Task: estimate the optPBE-vdW result for Cd substituting for Mg (next to 1 Ca and 11 Mg) in CaMg8 in I4/mmm (1 in 24).
Answer: D(E) averaged from about 0.4 eV below to about 0.4 eV above E_F 0.488 states/eV per atom

Q: What does DFT-HSE06 give for a cadmium substitutional on indium in In₂Sc₃Te₆ in #12 (1 in 6)?
A: The D(E) averaged from about 0.4 eV below to about 0.4 eV above E_F is 0.179 states/eV per atom.

Task: estimate the DFT-HSE06 result for Ga₆PtSr in #123.
Answer: D(E) averaged from about 0.4 eV below to about 0.4 eV above E_F 0.240 states/eV per atom

Task: estimate the vdW-DF-cx result for neutral antisite magnesium on the cobalt sublattice in CoRuMg₂Sb₂ in #15 (24-atom cell).
Answer: D(E) averaged from about 0.4 eV below to about 0.4 eV above E_F 0.564 states/eV per atom, spin polarization ratio near the Fermi energy -0.61 %, net spin magnetisation per cell 0.459 μB and max. atomic spin moment m_s 0.258 μB

Task: estimate the DFT-HSE06 result for RhLaMgGe₂ in #119.
Answer: D(E) averaged from about 0.4 eV below to about 0.4 eV above E_F 0.358 states/eV per atom

Task: estimate the DFT-r2SCAN result for Ag substituting for Pt in Fe2Pt in Fd-3m (1 in 8).
Answer: D(E) averaged from about 0.4 eV below to about 0.4 eV above E_F 0.491 states/eV per atom, spin polarization ratio near the Fermi energy -47.79 %, net spin magnetisation per cell 47.32 μB and max. atomic spin moment m_s 2.838 μB

Q: What does DFT-HSE06 give for Pt substituting for Ni in ScRh2Ni in P4/mmm (1 in 8)?
A: The D(E) averaged from about 0.4 eV below to about 0.4 eV above E_F is 0.682 states/eV per atom.

Q: What does DFT-PBEsol give for neutral antisite palladium on the calcium sublattice in PdRhYCa in #216 (32-atom cell)?
A: The D(E) averaged from about 0.4 eV below to about 0.4 eV above E_F is 0.470 states/eV per atom.